DFT results

Q: What does r²SCAN+rVV10 give for the reaction O-SiMe2(NMe2)* + H2O → O-SiMe(NMe2)(OH)* + CH4 (co-reactant's ligand exchange; following O-H* + SiMe2(NMe2)2 → O-SiMe2(NMe2)* + HNMe2; the grafted Si is bonded to one O of the surface) on α-cristobalite SiO2(101) with 4.9 single silanols per nm² (1.63 nm² cell)?
A: The Si-O bond length of the newly formed bond in the product is 1.69 Å and the H-O bond length of the newly formed bond in the product is 0.97 Å.